Computed values

Crystal, Symmetry, Case, Functional, Remark, Result
Ti-Al compound TiAl7, "Fm-3m, no. 225", -, PET-OMat-S (machine-learned potential), -, lowest Γ-point phonon frequency excluding acoustic modes (imaginary reported as negative) 137.9 cm-1
Ca-Sc-Pt compound CaSc2Pt3, "P4/mmm, no. 123", -, MACE-MPA-0 (machine-learned potential), -, lowest Γ-point phonon frequency excluding acoustic modes (imaginary reported as negative) 51.69 cm-1
Fe-Mn-Ni compound FeMn4Ni4, "I4/mmm, no. 139", -, PET-OMat-S (machine-learned potential), not the ground state, lowest Γ-point phonon frequency excluding acoustic modes (imaginary reported as negative) 161.9 cm-1
cadmium mercury telluride Cd5Hg2Te7, "R3m, no. 160", -, Stillinger-Weber (force field), -, lowest Γ-point phonon frequency excluding acoustic modes (imaginary reported as negative) 19.57 cm-1
Mg5HgS4Te2, "P3m1, no. 156", -, DFT-PBEsol, -, lowest Γ-point phonon frequency excluding acoustic modes (imaginary reported as negative) 21.91 cm-1
C3H6N8, "P-1, no. 2", at 1 GPa, PET-OMAD-S+D3(BJ) (machine-learned potential), -, lowest Γ-point phonon frequency excluding acoustic modes (imaginary reported as negative) 57.70 cm-1
SrCa2N2, P-3m1, -, WC, -, lowest Γ-point phonon frequency excluding acoustic modes (imaginary reported as negative) 93.69 cm-1
ScIrPdB2, I-4m2, -, DFT-HSE06, -, lowest Γ-point phonon frequency excluding acoustic modes (imaginary reported as negative) 125.3 cm-1
Y2Mn3CoSi4, P-4m2, -, DFT-r2SCAN, doubtful, lowest Γ-point phonon frequency excluding acoustic modes (imaginary reported as negative) 121.3 cm-1
Hg-Ag compound HgAg4, "Immm, no. 71", -, DFT-PBEsol, -, lowest Γ-point phonon frequency excluding acoustic modes (imaginary reported as negative) 48.01 cm-1
Li2PbF6 (lithium hexafluoroplumbate), "P-31m, no. 162", -, DFT-PBEsol, -, lowest Γ-point phonon frequency excluding acoustic modes (imaginary reported as negative) 127.4 cm-1
magnesium silver molybdenum selenide MgAg2MoSe4, "I-4, no. 82", -, DFT-PBEsol, not the ground state, lowest Γ-point phonon frequency excluding acoustic modes (imaginary reported as negative) 19.77 cm-1
gray arsenic, "R-3m, no. 166", +1% uniaxial strain along [1-100], DFT (LDA), -, lowest Γ-point phonon frequency excluding acoustic modes (imaginary reported as negative) 155.3 cm-1
niobium zirconium tin oxide NbZr3SnO10, "R3m, no. 160", -, MACE-MPA-0 (machine-learned potential), -, lowest Γ-point phonon frequency excluding acoustic modes (imaginary reported as negative) 63.80 cm-1
Ag2CdSiS4, "I-42m, no. 121", -, PET-MAD-S 1.6 (machine-learned potential), -, lowest Γ-point phonon frequency excluding acoustic modes (imaginary reported as negative) 34.76 cm-1
Y-Os-Au compound Y3Os2Au, "P4/mmm, no. 123", -, SG4, -, lowest Γ-point phonon frequency excluding acoustic modes (imaginary reported as negative) 62.75 cm-1
Cs2UO4, I4/mmm, +0.75% biaxial strain in the (001) plane, r²SCAN+D3(BJ), -, "lowest Γ-point phonon frequency excluding acoustic modes (imaginary reported as negative) 68.18 cm-1; orientationally averaged electronic relative permittivity εr,∞ 3.827; static refractive index n(0) averaged over directions 1.956; Δn (ne − no) -0.204"
Rb6GaBAs4, "C2, no. 5", -, PET-MAD-S 1.6+D3(BJ) (machine-learned potential), -, lowest Γ-point phonon frequency excluding acoustic modes (imaginary reported as negative) 30.06 cm-1
ordered Nb0.75Ta0.25Mo, "P4/mmm, no. 123", -, DFT-HSE06, -, lowest Γ-point phonon frequency excluding acoustic modes (imaginary reported as negative) 50.69 cm-1
Hf-Ti-Al compound Hf4TiAl3, "Fmmm, no. 69", -, SevenNet-l3i5 (machine-learned potential), -, lowest Γ-point phonon frequency excluding acoustic modes (imaginary reported as negative) 55.35 cm-1
Mo-Co-Al compound MoCo4Al5, "P4/mmm, no. 123", -, DFT-HSE06, -, lowest Γ-point phonon frequency excluding acoustic modes (imaginary reported as negative) 103.0 cm-1
Ru-Ni-Cu compound RuNi3Cu3, "I4mm, no. 107", -, MACE-MPA-0 (machine-learned potential), -, lowest Γ-point phonon frequency excluding acoustic modes (imaginary reported as negative) 75.93 cm-1
C4H3Cl2NS, "P21/c, no. 14", -, rVV10, -, lowest Γ-point phonon frequency excluding acoustic modes (imaginary reported as negative) 22.03 cm-1
Co-Ag compound CoAg3, "Pm-3m, no. 221", -, DFT-PBEsol, -, lowest Γ-point phonon frequency excluding acoustic modes (imaginary reported as negative) 114.9 cm-1